- pristine rutile GeO2(110), etch step *OH + *OH → *O + H2O(g) (H2O forming from OH and a neighbouring OH; once the site has reacted with 2 HCl), supercell cross-section 1.07 nm²: HSE06-D3(BJ)//r2SCAN+rVV10 (remark: sensitive to the slab's thickness; the initial surface may have a lower form) calculated band gap of the thin slab before the reaction step, including surface states 3.58 eV, vacuum-aligned HOMO level of the starting slab -9.01 eV, slab conduction band minimum (CBM) including surface states, relative to vacuum, before reaction -5.43 eV
- α-Ga2O3 (R-3c) containing 2.6×10²¹ cm⁻³ substitutional Zr on Ga sites (6.25% site fraction), periodic charge-neutral doping, pristine r2SCAN lattice constants, SOC not included: HSE06 on r2SCAN geometries (remark: this method missed its lab check) calculated doping-induced band gap change between the host-like band edges 0.061 eV
- diffusion of Mg along the Σ11 (113)[1-10] symmetric tilt GB in fcc Ir: RPBE (remark: the same calculation in r2SCAN missed its lab check) energy of substitutional Mg above the most favourable Mg configuration there 0.00 eV, energy difference between the substitutional Mg–vacancy pair on Ir sites and the most stable state of Mg there 0.88 eV
- alpha-Al2O3 in R-3c, C on O's site next to a vacancy of O, net spin 1 μB at charge -1 and 0 μB at charge -2, in a metastable form at charge -2: HSE06 + one-dimensional multiphonon theory (remark: such values missed their lab check badly, and real capture can be far faster) electron capture cross section by direct multiphonon emission at room temperature for the defect in charge state -1 7e-19 cm², electron capture cross section by direct multiphonon emission at 150 K for the defect in charge state -1 9.3e-20 cm², electron capture cross section by direct multiphonon emission at 450 K for the defect in charge state -1 2.8e-18 cm², C_n (300 K, direct multiphonon capture, defect charge q = -1 before capture) 1.3e-11 cm³/s, activation energy of the electron capture cross-section near 300 K, charge state -1 0.08 eV
- a-InGaO (In:Ga = 2:1), O atom (neighbours Ga at 1.88 Å (which has 4 O), In at 2.11 Å (3 O), In at 2.23 Å (6 O), In at 2.47 Å (6 O); 3.99 Å from the defect) at an O vacancy holding one H (charge 0; as H on metal; the missing O was bonded to 2 In and 2 Ga; nearest metals Ga at 1.9 Å, Ga at 2.1 Å, In at 2.2 Å, In at 2.6 Å and Ga at 3.4 Å): LAK on r2SCAN geometries (remark: not checked against measurements; a learned potential made the glass; the structure isn't a minimum in HSE06; it may ionize in a larger cell; this form is never the stable one in HSE06) isotropic component of the ¹⁷O hyperfine tensor -47.8 MHz, principal ¹⁷O HFCC (smallest in magnitude) -38.9 MHz, principal value of A(¹⁷O) with the second-largest magnitude -39.3 MHz, largest-magnitude principal value of the ¹⁷O hyperfine tensor -65.1 MHz
- Si(001)-(2×1), otherwise clean, 1 subsurface Ge atom under the site, reaction GeH3* → GeH2* + H* (decomposition of an adsorbed fragment; the group's H moves to a surface Si atom that is two bonds from its site) at the two atoms of one dimer (Si-GeH3 and Si-H), periodic surface cell, 2.36 nm²: r2SCAN+rVV10 (remark: this method missed its lab check on barriers; a lower path may exist; may be too high, as neighbouring dimers tilt alike at a saddle) barrier height 0.72 eV, reverse activation energy 0.26 eV
- SiMe2(NMe2)2 adsorbed on bare hexagonal La2O3(0001), coverage 0.83 × 10¹⁴ cm⁻², molecular state: r2SCAN+rVV10 minimum N-La distance between adsorbate N and surface La 2.61 Å, minimum Si-O distance between adsorbate Si and surface O 1.71 Å, largest change in Si–N bond distance upon adsorption 0.265 Å, largest change in Si–C bond distance upon adsorption 0.028 Å, largest change in C–N bond distance upon adsorption 0.012 Å
- B1 magnesia, Li–Li complex (Li_Mg–Li_Mg), charge -1, spin 1/2, about C2v symmetry, nucleus: Mg with 6 O at 2.04 to 2.13 Å, 2.1 Å from the atom with the most spin, mean of 2 alike: r2SCAN on HSE06 geometries (remark: HSE06, which gave the structure, may spread the hole too far) spin density integrated over the atom's Voronoi cell -0.001 electrons
- wet-etch step in which aqueous OH⁻ breaks the Si(OH)-Si bond at a Si(111)-like corner of the H-capped Si10 cage, explicit solvation by 3 further H2O, 1 mol dm⁻³ etchant, by an associative mechanism: ωB97M-V/SMD//B3LYP-D4 (remark: this method missed its lab check) effective activation Gibbs energy at 25 °C (maximum rise above the lowest preceding minimum, reactants included) 57.6 kJ/mol, log10 of the Eyring rate constant per bond (s⁻¹) at 25 °C and 1 M etchant 2.7, log k_2 (Eyring, per bond, k_2 in M⁻¹ s⁻¹, 25 °C, infinite dilution) 5.9
- Mg/Zr co-substituted wurtzite AlN with cation-site fractions of 16.7% Mg and 16.7% Zr, uniform switching path through layered-hexagonal, (0001) film, ε_biax = +3%, one quasirandom Al32Mg8Zr8N48 cell: HSE06 on r2SCAN+rVV10 geometries (remark: not checked against measurements) polarisation switching barrier 88.6 meV per formula unit
- HfO2:Eu (18.8 cat%) in the monoclinic P21/c phase with compensating V_O on 4.69% of sites, zero external stress, random alloy modelled by one Hf26Eu6O61 SQS: r2SCAN+rVV10 effective coordination number (ECN) of Eu 6.6, average length of bonds to Eu 2.321 Å, effective coordination number (ECN) of Hf 6.4, average length of bonds to Hf 2.118 Å, effective coordination number (ECN) of O 3.3, average length of bonds to O 2.141 Å
- a-InGaO (In:Ga = 1:5), Ga atom (bonded to 4 O; 3.69 Å from the defect) at an O vacancy with two H 3.9 and 4.1 Å away (charge 0; as two H on metals; the missing O was bonded to 3 Ga; the metals nearest to the vacant site are Ga at 2.1 Å, Ga at 2.1 Å, Ga at 2.8 Å, Ga at 2.9 Å and Ga at 2.9 Å): DFT-r2SCAN (remark: such values missed their lab check; a learned potential made the glass; includes a lasting rearrangement of the glass) ⁷¹Ga C_Q 11.5 MHz, electric field gradient asymmetry parameter 0.57
- RP-structured Sr3Ti2O7, I4/mmm, zero stress, ideal RP cell axes, a ≤ b: DFT (LDA) (remark: the same calculation in r2SCAN+rVV10 missed its lab check) relative contribution of the soft mode to the lattice dielectric constant along a 0.23, b-axis soft-mode contribution normalized to the b-axis ionic dielectric constant 0.23
- Mo in Im-3m, cleavage through a sheet of Ag on Mo sites in the (100) plane, 2.52 Ag per nm² or 1 per 4 primitive cells of the plane, neutral cell, cut between atomic planes 1.58 Å apart: PBEsol on rescaled r2SCAN geometries (remark: the same calculation in r2SCAN missed its lab check; may be of another magnetic state) segregation energy per Ag atom from the bulk to the relaxed fracture surface (negative for an embrittler) -2.81 eV, change in relaxed work of separation ΔW_sep/W_sep,0 relative to the pure crystal -16.2 %
- Ta60Ti15N25 in the amorphous state, melt-quenched, static structure: LDA + Kubo-Greenwood on PBEsol geometries (remark: the same calculation in r2SCAN missed its lab check on glasses; a learned potential made the glass) zero-temperature resistivity 176 μΩ cm
- MgZn3Se4 in P-43m, Nb on Zn's site, an ordered alloy: DFT-r2SCAN Bader charge on Nb for defect charge state q = +3 1.80 e, Bader charge on Nb for defect charge state q = +2 1.66 e, Bader charge on Nb for defect charge state q = +1 1.47 e, Bader charge on Nb for defect charge state q = 0 1.19 e
- tantalum phosphide (TaP) in No. 109, unsupported (001) film with a thickness of 1.14 nm, made, non-symmetric slab, 8 layers of atoms, tantalum-terminated upper face decorated with ordered nitrogen adatoms at an areal density of 9 nm⁻²: RPBE on rescaled r2SCAN geometries (remark: this method missed its lab check on elements' work functions) average work function of the top and bottom surfaces 6.04 eV
- NbC in Fm-3m, Sn migration by the vacancy mechanism, on Nb's site, paired with a vacancy of Nb: RPBE on r2SCAN geometries (remark: not checked against measurements; the ideal crystal is unstable in this method) solute–vacancy binding energy (positive = attractive) 0.02 eV
- titanium trialuminide (TiAl3) in No. 139, Br in an interstitial position (Br_i), ground-state configuration, Br kicks out Al and occupies its site, 6 Al + 3 Ti neighbours, host Al off lattice sites, Br supplied by HBr with H2 evolved: r2SCAN+rVV10 on rescaled r2SCAN geometries (remark: not checked against measurements) heat of solution without zero-point correction 5.03 eV, zero-point-corrected dissolution energy (zero-point term from r²SCAN) 5.03 eV
- transition-state structure for O diffusing into the Ru(0001) slab, the weakest-bound atom of a 15.7 O atoms/nm² adlayer (9 per cell), others kept on the surface, between its most stable site within 2.15 Å below the surface and that 2.15–4.3 Å deep: rev-vdW-DF2 signed vertical distance of O above the clean slab's top atoms -2.02 Å, minimum O–Ru interatomic distance 1.87 Å, minimum separation between this O and the remaining O adatoms 3.81 Å, atoms-in-molecules (AIM) charge of oxygen -0.93 e
- short-circuited Pt(111)/wurtzite AlN(0001)/Pt(111) capacitor, 8 cation planes thick, fcc Pt strained to fit the film, abrupt single-domain model, with 1/3 N removed for each outermost cation at its top interface, polarized toward the top interface: r2SCAN+rVV10 (remark: not checked against measurements; an electrode reconstructed) P_z(mid-film structure) − P_z(layered hexagonal) at zero field 129.4 μC/cm², displacement field D in the middle of the film 124.6 μC/cm², ε_zz at the film center (relative to bulk at the same in-plane lattice) -0.5 %
- amorphous phase of In-Ga-Zn-O with 1:3:6 cation stoichiometry, Zn atom (with a share of the trapped electrons; neighbours O at 1.99, 2.05 and 2.05 Å; nearest metal Zn at 2.51 Å; 4.37 Å from the defect) at interstitial H (charge -1; as a hydroxyl; nearest metals Zn at 2.5 Å, Ga at 2.5 Å, Zn at 2.5 Å, Ga at 2.7 Å and Zn at 3.0 Å): DFT-r2SCAN (remark: such values missed their lab check; a learned potential made the glass; metals trap two of the electrons, and in HSE06 such forms are almost never as stable as charge +1; includes a lasting rearrangement of the glass) ⁶⁷Zn quadrupole coupling constant (C_Q) 6.9 MHz, electric field gradient asymmetry parameter 0.42
- FeCl2(10-14), reaction Fe(en)* + 2 Cl* → Fe vacancy + FeCl2(en)(g) (en = ethylenediamine) at a top Fe atom (originally bonded to 5 Cl), 1.50 nm² cell: rev-vdW-DF2//r2SCAN+rVV10 (remark: not checked against measurements; includes a rearrangement of the surface; its electronic state is in doubt; the vacancy's form may be peculiar to r2SCAN+rVV10) energy to desorb the etch product 1.24 eV
- RuO2 in P42/mnm, rutile-type structure, in shear on (010) along [001], other stresses relaxed: DFT-r2SCAN (remark: run without spin, though a magnetic state lies lower at the highest stress; past the first instability in r2SCAN) minimum Ru–O distance at maximum stress among atoms that are neighbors in the unstrained crystal 1.89 Å, largest separation of initially neighbouring ruthenium and oxygen atoms at the highest stress reached 2.09 Å
- clean GaAs(001)(2×4)-β2, neutral N atom on As's site, periodic surface cell, 2.55 nm²: ωB97M-V//r2SCAN+rVV10 (remark: r2SCAN+rVV10 missed its lab check) energy of segregation from the seventh to the first (top) atomic layer, negative when favourable 0.08 eV, segregation energy from the seventh atomic layer to the third atomic layer (a fourfold site) (negative if favourable) -0.60 eV, segregation energy from the seventh atomic layer to the third atomic layer (a threefold site next to one anion) (negative if favourable) 0.33 eV, E_seg (layer 7 → layer 5), negative if favorable -0.32 eV
- polar orthorhombic (Pca21) HfO2 with Al on 3.12% of the cation sites and H on 1.56% of the anion sites, stress-free, one quasi-random Hf31AlO63H cell, single domain, axis 1 the long one and 3 along the polarization as counted from fluorite: DFT-PBEsol (remark: not checked against measurements) piezoelectric charge coefficient (d33) -2.4 pm/V, piezoelectric charge coefficient (d31) -3.0 pm/V, piezoelectric charge coefficient (d32) -1.9 pm/V, piezoelectric charge coefficient (d15) -3.1 pm/V, piezoelectric charge coefficient (d24) 7.5 pm/V, clamped-film piezoelectric coefficient d33,f along c -3.91 pm/V
- Si/Ti-terminated (131) surface of C54-type TiSi2 containing one S-on-Ti point defect 4.6 Å deep, lattice parameters a < b < c, S moves off the lattice site on relaxation: rev-vdW-DF2 (remark: this method missed its lab check on pure metals) substitution energy of S for Ti (S referenced to gas-phase H2S minus H2, Ti to solid Ti) 3.32 eV
- amorphous ZrO2 on amorphous Al2O3, Al atom (bonded to 5 O at 1.78 to 1.96 Å; 3.5 Å from the defect's centre; 2.3 Å into the amorphous Al2O3 from the interface) at interstitial H (charge +1; 1.8 Å into the amorphous Al2O3 from the interface) in a stack: r2SCAN ΔSCF on HSE06 geometries (remark: atoms' shifts narrowly missed their lab check; one small model of the interface; the frozen core made Al's shifts 12% off in test molecules) Al 2p chemical shift relative to the same atom in the absence of the defect 0.30 eV
- gas-phase dissociative ionization e⁻ + SbCl3(PMe3) → SbCl2(PMe3)⁺ + Cl + 2 e⁻: ωB97M-V//ωB97X-D3(BJ) (remark: not checked against measurements) minimum energy thermochemically required for the reaction at 0 K 9.13 eV
- MoS2 (2H polytype, P63/mmc) containing 3.7×10²⁰ Cl atoms per cm³ on 1% of its S lattice sites, bulk layered host, neutral dopants in periodic supercell geometry, lattice held at undoped r2SCAN+rVV10 values, site sym. m, w/o SOC: r2SCAN on r2SCAN+rVV10 geometries (remark: not checked against measurements; another form is close in energy, and other methods may prefer it) atom-projected weight of Cl at the conduction band edge E_C 1.6 %, CB edge exchange splitting (minority spin minus majority spin) -0.005 eV
- monoclinic HfO2 in P21/c, Ba on Hf's site next to Ba on Hf's site, charge -1, spin 1/2, about C1 symmetry, nucleus: O with 1 O at 2.01 Å and 3 Hf at 2.07 to 2.28 Å, 2.01 Å from the atom with the most spin: r2SCAN on HSE06 geometries (remark: this charge is never the stable one) oxygen-17 quadrupole coupling constant (QCC) -6.16 MHz, spin density integrated over the atom's Voronoi cell 0.426 electrons
- OH-terminated α-cristobalite SiO2(101) with 4.9 single Si-OH groups per nm², band of the antisymmetric B-O stretch of OH bonded to B (one mode per cell) at the reacting site before the step B-O-H* + HfCl4 → B-O-HfCl3* + HCl (earlier: BCl3 binds at O-H and loses Cl as HCl, then H2O replaces the grafted group's Cl with OH, releasing HCl (twice)), supercell cross-section 1.6 nm²: r2SCAN+rVV10 (remark: such values missed their lab check in r2SCAN+rVV10) harmonic wavenumber 1368 cm-1, harmonic freq. (deuterated, H → D) 1354 cm-1